Simulation summary

| Formula | Space group | Case | Theory | Density of electronic states g(E) within roughly 0.2 eV on either side of the Fermi level [states/eV per atom] |
|---|---|---|---|---|
| Hf4CN3(110) surface | P4/mmm, #123 | thickness t = 9.1 Å | r2SCAN+D3(BJ)+SOC | 0.264 |